Relaxed structures from a DFT study of the ligand transfer F* + AlCl(CH3)2 → Cl* + AlF(CH3)2, which hands Cl to a top Sn atom (originally bonded to 6 F) on SnF4(001)

They can include metastable forms and reference structures, such as a clean host or a free molecule. Learned potentials proposed many of the starting structures, and made any amorphous part.

A slab (AlC2ClF120H6Sn30), relaxed in r2SCAN+rVV10 with the first 40 atoms held:
160
Lattice="12.8433 0 0 0.0001 12.8432 0 0 0 27.5" pbc="T T F"
F 6.421 -0.001 6
F 2.568 1.284 6
F 11.558 2.568 6
F 7.705 3.852 6
F 3.853 5.136 6
F 0 6.421 6
F 8.99 7.705 6
F 5.137 8.99 6
F 1.284 10.274 6
F 10.274 11.558 6
Sn 6.421 -0.001 7.871
F 4.495 0.642 7.851
F 10.916 0.641 7.852
Sn 2.568 1.284 7.872
F 0.641 1.926 7.852
F 7.064 1.926 7.851
Sn 11.558 2.568 7.872
F 3.21 3.21 7.852
F 9.632 3.211 7.852
Sn 7.705 3.852 7.871
F 5.779 4.495 7.852
F 12.201 4.494 7.852
Sn 3.852 5.137 7.871
F 1.926 5.779 7.852
F 8.348 5.779 7.852
Sn -0.001 6.421 7.871
F 4.495 7.063 7.851
F 10.916 7.063 7.852
Sn 8.99 7.705 7.872
F 0.642 8.347 7.852
F 7.063 8.348 7.852
Sn 5.137 8.989 7.871
F 3.21 9.632 7.852
F 9.633 9.632 7.852
Sn 1.284 10.274 7.872
F 5.779 10.916 7.852
F 12.201 10.916 7.852
Sn 10.274 11.558 7.872
F 1.927 12.2 7.852
F 8.348 12.2 7.852
F 6.421 -0.001 9.761
F 2.569 1.282 9.761
F 8.984 1.281 9.81
F 5.138 2.56 9.815
F 11.558 2.567 9.761
F 1.282 3.849 9.805
F 7.704 3.85 9.761
F 3.852 5.136 9.761
F 10.276 5.139 9.809
F 0.001 6.422 9.761
F 6.42 6.424 9.805
F 2.571 7.712 9.815
F 8.989 7.707 9.761
F 5.137 8.991 9.761
F 11.562 8.989 9.816
F 1.285 10.274 9.761
F 7.701 10.28 9.817
F 3.854 11.558 9.849
F 10.273 11.559 9.762
F 0.007 12.84 9.813
F 4.503 0.639 11.726
F 10.915 0.638 11.691
Sn 8.991 1.284 11.7
F 0.647 1.924 11.706
F 7.059 1.913 11.716
Sn 5.137 2.568 11.704
F 3.207 3.202 11.698
F 9.628 3.213 11.691
Sn 1.284 3.853 11.695
F 5.781 4.495 11.69
F 12.201 4.497 11.698
Sn 10.274 5.137 11.699
F 1.922 5.78 11.692
F 8.349 5.784 11.693
Sn 6.421 6.421 11.694
F 4.497 7.07 11.704
F 10.92 7.062 11.701
Sn 2.568 7.706 11.704
F 7.06 8.348 11.703
F 0.644 8.353 11.709
Sn 11.559 8.99 11.706
F 3.206 9.634 11.725
F 9.634 9.632 11.697
Sn 7.706 10.274 11.707
F 5.782 10.922 11.728
F 12.21 10.913 11.705
Sn 3.854 11.558 11.74
F 1.926 12.197 11.724
F 8.337 12.204 11.72
Sn 0 12.842 11.703
F 12.828 0.007 13.592
F 9.002 1.289 13.588
F 5.14 2.591 13.592
F 11.542 2.579 13.624
F 1.281 3.858 13.584
F 7.717 3.865 13.628
F 3.844 5.131 13.618
F 10.273 5.137 13.589
F 6.424 6.416 13.584
F 2.563 7.691 13.593
F 9 7.692 13.643
F 11.553 8.988 13.596
F 7.726 10.257 13.595
F 10.296 11.548 13.634
F 3.845 11.554 13.634
F 2.598 1.256 13.654
F 12.837 6.434 13.651
F 5.13 9.023 13.653
F 1.282 10.278 13.697
F 6.369 12.815 13.742
F 10.923 0.641 15.548
Sn 2.565 1.278 15.543
F 0.64 1.942 15.503
F 7.082 1.918 15.52
Sn 11.56 2.572 15.513
F 3.193 3.215 15.534
Sn 7.704 3.849 15.516
F 5.777 4.488 15.537
F 12.196 4.501 15.549
Sn 3.849 5.132 15.508
Sn 12.842 6.428 15.54
F 4.501 7.049 15.511
Sn 8.984 7.706 15.532
F 7.056 8.327 15.533
Sn 5.128 8.986 15.541
Sn 10.278 11.558 15.522
F 8.356 12.212 15.514
F 4.528 0.752 15.615
F 9.633 3.215 15.559
F 1.925 5.785 15.554
F 8.35 5.773 15.573
F 10.91 7.062 15.577
F 0.628 8.357 15.588
F 3.187 9.557 15.567
F 9.629 9.633 15.559
Sn 1.296 10.282 15.588
F 5.881 10.873 15.61
F 12.197 10.907 15.598
F 1.851 12.228 15.567
Sn 6.412 12.833 15.632
F 2.475 1.369 17.409
F 11.567 2.562 17.386
F 7.68 3.817 17.391
F 3.862 5.126 17.382
F 0.003 6.407 17.413
F 8.967 7.723 17.405
F 5.153 8.869 17.408
F 3.904 11.594 17.392
F 10.229 11.579 17.397
F 1.259 10.262 17.461
Cl 6.633 0.09 17.926
Al 4.324 11.801 19.028
H 3.942 1.476 19.454
H 6.062 9.953 19.493
C 3.687 0.537 19.948
H 2.597 0.523 20.039
H 4.463 9.456 19.996
C 5.142 10.312 19.956
H 4.094 0.568 20.963
H 5.37 10.593 20.987

A slab (AlC2ClF120H6Sn30), relaxed in r2SCAN+rVV10 with the first 40 atoms held:
160
Lattice="12.8433 0 0 0.0001 12.8432 0 0 0 27.5" pbc="T T F"
F 6.421 -0.001 6
F 2.568 1.284 6
F 11.558 2.568 6
F 7.705 3.852 6
F 3.853 5.136 6
F 0 6.421 6
F 8.99 7.705 6
F 5.137 8.99 6
F 1.284 10.274 6
F 10.274 11.558 6
Sn 6.421 -0.001 7.871
F 4.495 0.642 7.851
F 10.916 0.641 7.852
Sn 2.568 1.284 7.872
F 0.641 1.926 7.852
F 7.064 1.926 7.851
Sn 11.558 2.568 7.872
F 3.21 3.21 7.852
F 9.632 3.211 7.852
Sn 7.705 3.852 7.871
F 5.779 4.495 7.852
F 12.201 4.494 7.852
Sn 3.852 5.137 7.871
F 1.926 5.779 7.852
F 8.348 5.779 7.852
Sn -0.001 6.421 7.871
F 4.495 7.063 7.851
F 10.916 7.063 7.852
Sn 8.99 7.705 7.872
F 0.642 8.347 7.852
F 7.063 8.348 7.852
Sn 5.137 8.989 7.871
F 3.21 9.632 7.852
F 9.633 9.632 7.852
Sn 1.284 10.274 7.872
F 5.779 10.916 7.852
F 12.201 10.916 7.852
Sn 10.274 11.558 7.872
F 1.927 12.2 7.852
F 8.348 12.2 7.852
F 12.831 0.002 9.822
F 2.57 1.285 9.762
F 8.992 1.269 9.788
F 5.127 2.56 9.795
F 11.561 2.567 9.761
F 7.704 3.847 9.762
F 1.284 3.852 9.825
F 3.85 5.143 9.761
F 10.287 5.147 9.805
F 0.004 6.421 9.762
F 6.414 6.441 9.811
F 2.573 7.709 9.832
F 8.987 7.708 9.761
F 5.135 8.994 9.761
F 11.573 8.983 9.826
F 1.288 10.274 9.762
F 7.695 10.273 9.817
F 3.861 11.559 9.821
F 10.27 11.555 9.762
F 6.421 12.838 9.761
Sn 0.001 -0.001 11.712
F 4.511 0.645 11.722
F 10.911 0.628 11.71
Sn 8.992 1.283 11.676
F 0.643 1.929 11.716
F 7.05 1.88 11.684
Sn 5.138 2.572 11.684
F 3.213 3.215 11.715
F 9.651 3.203 11.653
Sn 1.285 3.855 11.715
F 5.76 4.503 11.652
F 12.202 4.501 11.716
Sn 10.274 5.135 11.695
F 1.934 5.778 11.712
F 8.354 5.794 11.671
Sn 6.422 6.421 11.701
F 4.51 7.106 11.743
F 10.915 7.057 11.726
Sn 2.568 7.709 11.721
F 0.643 8.355 11.725
F 7.039 8.351 11.737
Sn 11.558 8.989 11.716
F 3.226 9.63 11.734
F 9.631 9.611 11.678
Sn 7.707 10.272 11.706
F 5.778 10.911 11.724
F 12.203 10.915 11.724
Sn 3.852 11.562 11.71
F 1.923 12.21 11.684
F 8.335 12.207 11.719
F 7.713 3.844 13.481
F 0.014 0.017 13.601
F 8.986 1.336 13.564
F 5.192 2.618 13.572
F 1.28 3.868 13.604
F 10.242 5.087 13.586
F 6.427 6.354 13.589
F 2.558 7.696 13.607
F 11.524 8.978 13.604
F 7.809 10.237 13.585
F 3.762 11.608 13.589
F 2.615 1.347 13.7
F 11.555 2.554 13.666
F 3.884 5.184 13.68
F 12.837 6.429 13.689
F 8.924 7.6 13.719
F 1.278 10.288 13.719
F 10.268 11.537 13.682
F 6.331 12.59 13.822
F 5.226 9.263 13.892
Sn 7.665 3.7 15.359
F 7.05 1.826 15.499
F 10.988 0.598 15.61
Sn 2.657 1.352 15.587
F 0.684 1.954 15.631
Sn 11.583 2.537 15.551
F 9.582 3.133 15.589
F 3.199 3.334 15.619
F 5.82 4.457 15.6
F 12.188 4.483 15.576
Sn 3.892 5.284 15.565
F 1.933 5.849 15.632
Sn 12.819 6.441 15.577
F 10.857 6.999 15.583
F 4.524 7.19 15.609
Sn 8.906 7.619 15.605
F 0.535 8.393 15.647
F 9.582 9.563 15.62
Sn 1.306 10.307 15.608
F 12.181 10.919 15.612
Sn 10.229 11.517 15.569
F 1.97 12.256 15.608
F 8.433 12.463 15.591
F 4.641 0.946 15.657
F 8.34 5.574 15.681
F 6.953 8.044 15.7
F 3.104 9.394 15.69
Sn 6.337 12.538 15.711
Sn 5.199 9.241 15.781
F 6.877 10.544 15.965
F 4.689 11.312 15.98
F 11.488 2.585 17.426
F 7.599 3.51 17.37
F 3.973 5.219 17.44
F 10.192 11.516 17.447
F 2.64 1.347 17.466
F 12.793 6.385 17.45
F 8.987 7.55 17.479
F 1.259 10.383 17.481
F 5.137 9.018 17.641
Cl 6.574 0.167 18.008
H 4.652 2.904 18.617
Al 7.165 2.505 18.828
H 9.542 1.598 18.968
C 5.406 3.031 19.398
C 8.841 2.063 19.665
H 5.377 4.081 19.701
H 9.326 2.965 20.051
H 5.083 2.431 20.254
H 8.708 1.376 20.504

A slab (AlC2ClF120H6Sn30), relaxed in r2SCAN+rVV10 with the first 40 atoms held:
160
Lattice="12.8433 0 0 0.0001 12.8432 0 0 0 27.5" pbc="T T F"
F 6.421 -0.001 6
F 2.568 1.284 6
F 11.558 2.568 6
F 7.705 3.852 6
F 3.853 5.136 6
F 0 6.421 6
F 8.99 7.705 6
F 5.137 8.99 6
F 1.284 10.274 6
F 10.274 11.558 6
Sn 6.421 -0.001 7.871
F 4.495 0.642 7.851
F 10.916 0.641 7.852
Sn 2.568 1.284 7.872
F 0.641 1.926 7.852
F 7.064 1.926 7.851
Sn 11.558 2.568 7.872
F 3.21 3.21 7.852
F 9.632 3.211 7.852
Sn 7.705 3.852 7.871
F 5.779 4.495 7.852
F 12.201 4.494 7.852
Sn 3.852 5.137 7.871
F 1.926 5.779 7.852
F 8.348 5.779 7.852
Sn -0.001 6.421 7.871
F 4.495 7.063 7.851
F 10.916 7.063 7.852
Sn 8.99 7.705 7.872
F 0.642 8.347 7.852
F 7.063 8.348 7.852
Sn 5.137 8.989 7.871
F 3.21 9.632 7.852
F 9.633 9.632 7.852
Sn 1.284 10.274 7.872
F 5.779 10.916 7.852
F 12.201 10.916 7.852
Sn 10.274 11.558 7.872
F 1.927 12.2 7.852
F 8.348 12.2 7.852
F 0.01 0.007 9.842
F 6.419 -0.001 9.761
F 2.568 1.282 9.762
F 8.992 1.278 9.825
F 5.132 2.558 9.828
F 11.559 2.568 9.762
F 1.285 3.838 9.799
F 7.703 3.849 9.761
F 3.851 5.13 9.761
F 10.267 5.141 9.807
F 6.421 6.421 9.813
F 12.841 6.42 9.761
F 2.57 7.71 9.797
F 8.991 7.707 9.761
F 5.139 8.993 9.761
F 11.56 8.998 9.817
F 1.284 10.279 9.761
F 7.718 10.275 9.815
F 3.851 11.57 9.807
F 10.277 11.561 9.761
Sn 0.009 0.005 11.732
F 4.486 0.641 11.738
F 10.923 0.641 11.718
Sn 8.993 1.284 11.715
F 0.647 1.932 11.735
F 7.061 1.913 11.719
Sn 5.135 2.566 11.718
F 3.201 3.193 11.722
F 9.622 3.215 11.699
Sn 1.283 3.86 11.687
F 5.781 4.493 11.699
F 12.195 4.499 11.684
Sn 10.271 5.141 11.697
F 1.927 5.785 11.665
F 8.346 5.782 11.702
Sn 6.419 6.42 11.703
F 4.493 7.059 11.692
F 10.912 7.069 11.702
Sn 2.569 7.706 11.688
F 0.641 8.345 11.693
F 7.066 8.344 11.702
Sn 11.563 8.994 11.707
F 3.208 9.627 11.681
F 9.637 9.634 11.708
Sn 7.711 10.272 11.705
F 5.791 10.917 11.688
F 12.203 10.923 11.717
Sn 3.86 11.554 11.696
F 1.935 12.204 11.733
F 8.345 12.202 11.721
F 0.001 0.001 13.626
F 9 1.29 13.605
F 5.145 2.588 13.604
F 11.522 2.582 13.628
F 1.264 3.944 13.569
F 3.858 5.147 13.632
F 10.267 5.144 13.587
F 6.426 6.41 13.594
F 12.822 6.458 13.646
F 2.557 7.691 13.579
F 5.128 8.925 13.641
F 11.552 8.996 13.598
F 1.257 10.24 13.631
F 7.706 10.257 13.595
F 3.897 11.478 13.576
F 10.274 11.561 13.648
F 7.711 3.855 13.655
F 8.989 7.705 13.658
F 6.416 12.839 13.726
F 2.505 1.249 13.781
F 2.194 12.075 15.449
F 4.437 0.623 15.535
F 0.699 2.22 15.455
Sn 11.553 2.588 15.516
F 3.165 3.18 15.488
Sn 7.691 3.847 15.542
Sn 3.824 5.089 15.52
F 1.911 5.781 15.546
Sn 12.832 6.431 15.534
Sn 8.981 7.709 15.546
Sn 5.116 8.949 15.529
Sn 1.286 10.272 15.52
F 5.749 10.878 15.532
Sn 10.269 11.572 15.535
F 10.957 0.646 15.555
F 7.042 1.925 15.57
F 9.615 3.188 15.594
F 5.764 4.486 15.573
F 12.097 4.544 15.558
F 8.353 5.772 15.579
F 4.499 7.011 15.605
F 10.913 7.093 15.589
F 7.051 8.331 15.57
F 0.608 8.362 15.6
F 3.17 9.509 15.564
F 9.631 9.641 15.579
F 12.214 10.954 15.563
F 8.343 12.208 15.566
Sn 6.375 12.829 15.615
Sn 2.484 1.245 15.685
F 1.196 0.592 17.221
F 11.604 2.549 17.392
F 7.684 3.847 17.418
F 3.784 5.038 17.395
F 0.017 6.396 17.409
F 8.971 7.716 17.42
F 5.123 8.996 17.405
F 1.289 10.341 17.396
F 10.281 11.586 17.411
F 3.247 1.675 17.519
Cl 6.367 12.8 17.888
Al 2.041 1.03 18.788
H 3.295 11.641 18.812
H 1.053 3.387 18.902
C 1.168 2.55 19.597
C 2.827 12.287 19.56
H 0.166 2.297 19.951
H 2.08 11.677 20.075
H 3.595 12.539 20.297
H 1.73 2.922 20.459

A slab (AlC2ClF120H6Sn30), relaxed in r2SCAN+rVV10 with the first 40 atoms held:
160
Lattice="12.8433 0 0 0.0001 12.8432 0 0 0 27.5" pbc="T T F"
F 6.421 -0.001 6
F 2.568 1.284 6
F 11.558 2.568 6
F 7.705 3.852 6
F 3.853 5.136 6
F 0 6.421 6
F 8.99 7.705 6
F 5.137 8.99 6
F 1.284 10.274 6
F 10.274 11.558 6
Sn 6.421 -0.001 7.871
F 4.495 0.642 7.851
F 10.916 0.641 7.852
Sn 2.568 1.284 7.872
F 0.641 1.926 7.852
F 7.064 1.926 7.851
Sn 11.558 2.568 7.872
F 3.21 3.21 7.852
F 9.632 3.211 7.852
Sn 7.705 3.852 7.871
F 5.779 4.495 7.852
F 12.201 4.494 7.852
Sn 3.852 5.137 7.871
F 1.926 5.779 7.852
F 8.348 5.779 7.852
Sn -0.001 6.421 7.871
F 4.495 7.063 7.851
F 10.916 7.063 7.852
Sn 8.99 7.705 7.872
F 0.642 8.347 7.852
F 7.063 8.348 7.852
Sn 5.137 8.989 7.871
F 3.21 9.632 7.852
F 9.633 9.632 7.852
Sn 1.284 10.274 7.872
F 5.779 10.916 7.852
F 12.201 10.916 7.852
Sn 10.274 11.558 7.872
F 1.927 12.2 7.852
F 8.348 12.2 7.852
F 6.423 0.004 9.761
F 2.57 1.287 9.762
F 8.98 1.287 9.824
F 5.138 2.583 9.842
F 11.554 2.57 9.761
F 1.299 3.866 9.786
F 7.702 3.851 9.762
F 3.853 5.137 9.761
F 10.262 5.142 9.807
F 0.006 6.422 9.761
F 6.408 6.412 9.836
F 2.579 7.694 9.832
F 8.988 7.706 9.761
F 5.137 8.985 9.762
F 11.559 8.988 9.814
F 1.286 10.267 9.76
F 7.705 10.284 9.817
F 3.865 11.555 9.804
F 10.27 11.559 9.761
F 12.829 12.832 9.793
F 0.624 1.926 11.644
Sn 12.841 -0.001 11.683
F 4.506 0.641 11.697
F 10.914 0.64 11.704
Sn 8.986 1.287 11.713
F 7.059 1.936 11.737
Sn 5.13 2.576 11.733
F 3.208 3.238 11.724
F 9.632 3.21 11.712
Sn 1.274 3.855 11.674
F 12.195 4.505 11.66
Sn 10.272 5.139 11.698
F 1.952 5.768 11.74
F 8.349 5.769 11.704
Sn 6.424 6.424 11.725
F 10.923 7.063 11.708
Sn 2.571 7.704 11.722
F 0.644 8.35 11.704
F 7.069 8.352 11.691
Sn 11.561 8.99 11.704
F 3.219 9.632 11.703
F 9.636 9.633 11.704
Sn 7.707 10.276 11.707
F 5.783 10.93 11.716
F 12.203 10.917 11.7
Sn 3.853 11.56 11.694
F 1.917 12.178 11.659
F 8.343 12.205 11.717
F 5.768 4.5 11.757
F 4.486 7.029 11.755
F 2.509 1.244 13.491
F 0.023 0.006 13.577
F 9 1.286 13.602
F 5.094 2.535 13.624
F 1.184 3.817 13.555
F 10.3 5.115 13.588
F 6.488 6.457 13.608
F 2.55 7.734 13.608
F 5.153 9.004 13.621
F 11.58 9.003 13.594
F 7.731 10.266 13.596
F 3.824 11.586 13.584
F 10.301 11.563 13.646
F 6.426 0 13.697
F 11.591 2.536 13.664
F 7.683 3.862 13.696
F 0.025 6.419 13.668
F 9.03 7.685 13.65
F 1.299 10.32 13.666
F 3.945 5.004 13.95
Sn 2.552 1.297 15.376
F 2.798 3.258 15.42
F 4.456 0.686 15.473
Sn 11.565 2.559 15.55
F 4.503 7.049 15.481
Sn 9.033 7.688 15.54
Sn 5.153 8.927 15.513
F 9.666 9.623 15.547
F 5.771 10.887 15.509
Sn 10.288 11.549 15.534
F 10.902 0.639 15.579
F 7.017 1.943 15.556
F 9.643 3.183 15.555
Sn 7.72 3.853 15.586
F 12.241 4.469 15.588
F 8.484 5.738 15.62
F 1.955 5.758 15.602
Sn 0.057 6.408 15.557
F 10.967 7.066 15.555
F 7.104 8.326 15.555
F 0.663 8.361 15.589
F 3.234 9.646 15.567
Sn 1.314 10.275 15.552
F 12.235 10.948 15.58
F 1.982 12.235 15.627
F 8.359 12.198 15.558
Sn 6.412 12.822 15.585
F 0.613 1.753 15.655
F 5.931 4.77 15.702
Sn 3.902 5.046 15.852
F 4.412 3.401 17.177
F 2.769 1.352 17.346
F 11.56 2.553 17.424
F 12.832 6.443 17.43
F 9.033 7.73 17.414
F 5.18 8.995 17.388
F 1.323 10.329 17.425
F 10.272 11.544 17.409
F 7.775 3.755 17.46
H 1.256 4.046 17.614
F 3.737 5.794 17.578
Cl 6.325 12.824 17.852
Al 3.335 2.769 18.478
C 1.686 3.776 18.584
H 0.918 3.184 19.092
H 1.795 4.71 19.137
H 5.444 2.203 19.813
C 4.375 2.002 19.914
H 4.249 0.918 19.98
H 4.053 2.42 20.871
